DFT results

| formula | case | functional | result |
|---|---|---|---|
| beta-gallium(III) oxide | Au on the Ga site (AuGa), charge -1, spin 1/2, on the Ga site with 6 O at a mean 2.00 Å, about C1 symmetry, nucleus: Ga with 4 O at 1.80 to 1.86 Å, 3.38 Å from the atom with the most spin | DD-PBE0 on HSE06 geometries | ⁶⁹Ga quadrupolar coupling constant C_Q 21.2 MHz; atomic spin population (Voronoi partitioning) 0.004 electrons |
| wurtzite gallium nitride | interstitial W atom (W_i), charge +1, spin 1/2, about Cs symmetry, nucleus: Ga with 4 N at 1.93 to 1.95 Å, 4.96 Å from the atom with the most spin, mean of 2 alike | HSE06 | ⁶⁹Ga quadrupolar coupling constant C_Q -6.80 MHz; electric field gradient asymmetry parameter 0.53; atomic spin population (Voronoi partitioning) 0.002 electrons; net p-electron spin within the atom's projector augmented-wave sphere 0.001 electrons |